DFT results

| compound | space group | functional | copper 3d density of states at the Fermi energy per eV per copper atom | gallium 4s density of states at the Fermi energy per eV per gallium atom | gallium 4p density of states at the Fermi energy per eV per gallium atom | aluminum 3p density of states at the Fermi energy per eV per aluminum atom |
|---|---|---|---|---|---|---|
| Cu10GaAl6 | P-31m | r²SCAN | 0.058 | 0.049 | 0.19 | 0.25 |